DFT results

HISS predicts that a near-interface O vacancy at the nitrided SiO₂/Si(110) interface (3.4 Å into the amorphous SiO2 from interface 1, at a site bonded to 2 Si) (remark: one site in one model; one charge is only metastable; the same calculation in HSE06 missed its lab check) has a +2/0 CTL with respect to the VBM of Si of -0.53 eV and a +1/0 CTL with respect to the VBM of Si of -1.27 eV.